Computed values

| crystal | symmetry | theory | valence spin splitting [meV] | valence spin splitting coefficient α [eV Å] | conduction spin splitting [meV] | conduction spin splitting coefficient α [eV Å] |
|---|---|---|---|---|---|---|
| CaZnS2O8 | No. 12 | r2SCAN+SOC | 0.00 | 0.00 | 0.00 | 0.00 |